DFT results

Mg5Tl3 [Cmmm] was studied in Ziman's formula (on r²SCAN's electron-phonon coupling, with PBEsol's spin-orbit correction), where its phonon-limited TCR at 300 K (r2SCAN, including any SOC correction) equals 0.346 % per K.

Within r2SCAN, V₃B₄ [Immm, #71] is found to have a shear modulus G of 249 GPa and an E of 583 GPa.

chalcopyrite ZnSiAs₂ (temperature: 600, bands: hse06, carriers: holes, doping: 19) was studied in AMSET without the carriers' screening of phonons (r²SCAN's bands fitted to HSE06's, without spin-orbit coupling), where its AMSET thermopower at 600 K for 10¹⁹ cm⁻³ hole doping equals 401 μV K⁻¹.

ZnGe(PO₄)₂ [P3₂21, #154] was studied in r²SCAN+rVV10, where its formation enthalpy equals -2.14 eV per atom.

B6O [R-3m] (wavelength: 248, thickness: 2000, diameter: 50, bias: 3, gap: G0W0, bands: semilocal) was studied in G0W0@r²SCAN, without spin-orbit coupling, where its calculated energy gap of the photodiode's absorbing layer equals 3.20 eV.

Pr₂MnZrO₆ [P2₁/c, #14] was studied in r²SCAN+U, where its formation enthalpy equals -3.41 eV per atom.

Within r2SCAN, La3Al2 [Immm] is found to have a calculated E_gap of 0.00 eV.

Within r²SCAN+rVV10, MgCd4S5 [I-4] is found to have an a-axis lattice thermal conductivity at 300 K (r2SCAN, phonon BTE) of 7.26 W/(m K), a κ_ph(300 K) parallel to b from the Peierls–Boltzmann equation at the r²SCAN level of 7.26 W/(m K), a c-axis lattice thermal conductivity at 300 K from the Boltzmann transport equation with r2SCAN of 5.74 W/(m K), a mean free path above which phonons carry half of the heat at 300 K (Boltzmann transport, r²SCAN) of 185.6 nm, a mean κ_lat at 300 K with no phonon–isotope scattering (r2SCAN phonon BTE) of 6.90 W/(m K) and a Γ_4ph/Γ_total of heat-carrying phonons at 300 K (r2SCAN, BTE) of 22.4 %.

Within r²SCAN with the coupling to phonons, KAgCd [Imma, #74] is found to have a γ (r2SCAN) of 2.32 mJ/(mol K²).

NaGaP [C2/m, #12] (carriers: holes) was studied in HSE06 with spin-orbit coupling where it matters, averaged at 300 K, over all directions, where its HSE06 mean hole effective mass m_h* equals 0.616 mₑ.

The (201) surface of Mn3Pd7 [C2/m] was studied in r2SCAN, where its surface energy equals 1.74 J/m^2.

Within r²SCAN, harmonic, PtGaO₄ [I4₁md, #109] is found to have a highest phonon frequency calculated with r2SCAN of 754 cm⁻¹, a min. cell-doubling phonon freq. (r2SCAN, imaginary as negative) of 94 cm⁻¹, an ω_upper/ω_lower of the lowest phonon gap (r2SCAN, 1 if none) of 1.3 and a harmonic vibrational heat capacity per unit volume at 298 K calculated with r2SCAN of 2.855 MJ/(m³·K).